First-principles data

crystal & case & functional & remark & result \\
\hline
H-terminated Si(001)-(2×1) & reaction BH3(g) + H* → BH2* + H2(g) (exchange with a surface group; the two bonds swap partners) at a surface Ge atom next to Ge, surface cell area 2.36 nm² & ωB97M-V//r²SCAN+rVV10 & not checked against measurements & reaction energy (from the separated reactants to the separated products) -0.03 eV \\
H interstitial in amorphous Ga-Zn-O (Ga:Zn = 1:1) & q = -1, hydroxyl with O–Ga = 1.93 Å and O–Zn = 2.05 Å, next O at 1.76 Å from H & DFT (r2SCAN) & a learned potential made the glass; this method's wavenumbers just missed their lab check & harmonic O-H stretch wavenumber 3263 cm-1; O-H bond length 0.988 Å; Bader charge of H 0.61 e \\